First-principles data

crystal; space group; case; theory; remark; result
NbN; P-6m2, no. 187; Au solute, element-rich limits at μi = μi(pure element) or where a vacancy formation energy reaches zero, other compounds neglected; RPBE on r2SCAN geometries; not checked against measurements; "activation energy for interstitial diffusion at equilibrium under Nb-rich conditions, referenced to the most stable site 9.40 eV; activation energy for interstitial diffusion at equilibrium under N-rich conditions, referenced to the most stable site 11.30 eV"
TiB2; P6/mmm, no. 191; Au solute, element-rich limits at μi = μi(pure element) or where a vacancy formation energy reaches zero, other compounds neglected; DFT (r2SCAN); "not checked against measurements; may not be converged with the cell's size; this route is in doubt"; "activation energy for interstitial diffusion at equilibrium under Ti-rich conditions, referenced to the most stable site 9.11 eV; activation energy for interstitial diffusion at equilibrium under B-rich conditions, referenced to the most stable site 9.89 eV"